{"compound": "In5GaN6", "space_group": "P2", "system": "Zn substituting for In (site 2 of 3), 1 in 10", "method": "r2SCANh", "remark": "doubtful", "total magnetic moment per cell [Bohr magnetons]": 0.250, "largest atomic spin magnetic moment [Bohr magnetons]": 0.041}
{"compound": "SnGe10Si", "space_group": "P3m1", "method": "CAM-B3LYP+SOC", "calculated largest gap near EF [eV]": 2.157, "calculated highest occupied to lowest unoccupied eigenvalue gap [eV]": 2.157}
{"compound": "Nb4VGe3", "space_group": "I4/mcm", "system": "(101) surface, 11.2 Å film", "method": "r2SCAN", "electron work function [eV]": 4.11}
{"compound": "SrSn2Te3", "space_group": "#26", "system": "Te_Sn[0] center (6-fold site), 24-atom simulation cell, with respect to the elemental phases", "method": "r2SCAN", "E_form [eV]": 1.48}
{"compound": "CrRu3", "space_group": "Pmmn", "method": "r2SCAN+rVV10", "mean atomic volume [Å3/atom]": 12.9}
{"compound": "OsTe2", "system": "film with its surfaces parallel to the (010) planes, ≈13 Å thick, Te → S substitution at the outermost Te sites", "method": "HSE12+SOC", "calculated VBM–CBM gap [eV]": 0.00}
{"compound": "Sr2MgRh4As3", "space_group": "C222", "system": "Sn substituting for As (4-fold site), 1 in 9", "method": "SOGGA", "DOS within ~0.4 eV of EF [states/eV per atom]": 0.494}
{"compound": "Ba2PtPd", "system": "film with its surfaces parallel to the (100) planes, film thickness ~11 Å, plane indexed on the ordered lattice, Rh replacing the outermost Pd atoms", "method": "r2SCAN", "DOS within ~0.2 eV of EF [states/eV per atom]": 0.518}
{"compound": "Ir4InSe8", "space_group": "#216", "method": "HSE06", "DOS within ~0.4 eV of EF [states/eV per atom]": 0.482}
{"compound": "Y4N2STe2", "space_group": "C2/m", "system": "(110) surface, 11.1 Å film", "method": "HSE06", "calculated VBM–CBM gap [eV]": 2.34}
{"compound": "TaNbAs4", "space_group": "#10", "method": "r2SCAN", "mean interatomic distance between tantalum and its 11 nearest neighbouring atoms [Å]": 2.862}
{"compound": "AuInSb", "space_group": "P3m1", "system": "(11-20) surface, 10.1 Å film", "method": "r2SCAN", "DOS within ~0.2 eV of EF [states/eV per atom]": 0.489}
{"compound": "Sr2InSn", "space_group": "#11", "system": "(100) facet, slab thickness = 6.2 Å", "method": "PBEsol", "calculated VBM–CBM gap [eV]": 0.00}
{"compound": "Zr4CuAs", "space_group": "#124", "system": "(101) facet, slab thickness = 6.2 Å", "method": "r2SCAN", "electron work function [eV]": 3.48}
{"compound": "InGa3Se4", "space_group": "#25", "system": "Sb_Se center (site 2 of 4), 1 in every 16 substituted", "method": "r2SCAN+D3(BJ)", "calculated highest occupied to lowest unoccupied eigenvalue gap [eV]": 0.000}
{"compound": "wurtzite-stannite MgCu2SiS4", "system": "Sc_Cu center, 1 in every 8 substituted", "method": "r2SCAN", "lattice parameter a [Å]": 7.570, "b [Å]": 6.553, "unit-cell parameter c [Å]": 6.173, "mean distance between the dopant and its 4 nearest neighbours [Å]": 2.509, "volume change per atom [%]": 2.699}